According to r2SCAN, tetragonal CdMn₃Te₄ (P4̄m2) has a net magnetization of 0.00 μ_B/atom.
According to r2SCAN, tetragonal TiNbMo (I4mm) has a net magnetization of 0.00 μ_B/atom.
At the r2SCAN+U level, tetragonal nickel(II) metavanadate (NiV₂O₆) (P4₂/mnm) shows a net magnetization of 0.00 μ_B/atom.
At the r2SCAN level, RuP3 (P-1) shows a net magnetization of 0.00 μ_B/atom.